[r²SCAN] AsN3Zn2 [Imm2, orthorhombic]: magnetic moment per atom = 0.00 Bohr magnetons per atom
[r²SCAN] Cu2FO2Rh [R-3m, rhombohedral]: magnetic moment per atom = 0.00 Bohr magnetons per atom
[r2SCAN+rVV10] C2F2Ge5 [P21/m, monoclinic]: magnetic moment per atom = 0.00 Bohr magnetons per atom
[r2SCAN+rVV10] Ag5BiS3Se [Cmc21, orthorhombic]: magnetic moment per atom = 0.00 Bohr magnetons per atom
[HSE] Mg2FeScMo2O8 [Pmma]: magnetic moment per atom = 0.00 Bohr magnetons per atom
[r²SCAN] Fe3Nb5 [R-3m, rhombohedral]: magnetic moment per atom = 0.00 Bohr magnetons per atom
[r2SCAN+rVV10] VAu5BeSb3 [C2/m]: magnetic moment per atom = 0.00 Bohr magnetons per atom
[r2SCAN+rVV10] Bi4Se5 [P-3m1, trigonal]: magnetic moment per atom = 0.00 Bohr magnetons per atom
[r2SCAN+rVV10] CuGaP [P3m1]: magnetic moment per atom = 0.00 Bohr magnetons per atom
[r²SCAN] C5NbZr5 [C2/m, monoclinic]: magnetic moment per atom = 0.00 Bohr magnetons per atom
[r²SCAN] As2Ga3GeNi6 [Pmn21, orthorhombic]: magnetic moment per atom = 0.00 Bohr magnetons per atom
[r2SCAN+U] AlBO5V [Cc, monoclinic] (remark: the magnetic order is undecided): magnetic moment per atom = 0.12 Bohr magnetons per atom
[r²SCAN] La2N3Sc [P-3m1, trigonal]: magnetic moment per atom = 0.00 Bohr magnetons per atom
[GGA-PBEsol] V3CS2 [R-3m]: magnetic moment per atom = 0.00 Bohr magnetons per atom
[r²SCAN] AgGa2ZrO6 [P21/c]: magnetic moment per atom = 0.00 Bohr magnetons per atom
[r2SCAN+rVV10] Cu2MnWTe5 [C2] (remark: the magnetic order is undecided): magnetic moment per atom = 0.40 Bohr magnetons per atom
[r²SCAN] As4CoLa2 [Pm, monoclinic]: magnetic moment per atom = 0.00 Bohr magnetons per atom
[r2SCAN+rVV10] Ba2Pb2Sn4Sr [P-3m1, trigonal]: magnetic moment per atom = 0.00 Bohr magnetons per atom
[r2SCAN+rVV10] ZnInPTe [R3m]: magnetic moment per atom = 0.00 Bohr magnetons per atom
[r²SCAN] Ge3N6W [P3m1, trigonal]: magnetic moment per atom = 0.00 Bohr magnetons per atom
[r2SCAN+U] Cu4O21Sr7Tc6 [P2/c, monoclinic]: magnetic moment per atom = 0.00 Bohr magnetons per atom
[r2SCAN+rVV10] AsIr2O5 [P21/c, monoclinic]: magnetic moment per atom = 0.00 Bohr magnetons per atom
[r²SCAN] Cu2FeMg [R3m, rhombohedral] (remark: the magnetic order is undecided): magnetic moment per atom = 0.00 Bohr magnetons per atom
[GGA-PBEsol] Co2Si3Sm2Zr [Cmcm, orthorhombic] (remark: 4f moments left out): magnetic moment per atom = 0.11 Bohr magnetons per atom